Q: What does r2SCAN give for TaNb3C4 in Pm-3m?
A: The volume is 11 Å³ per atom.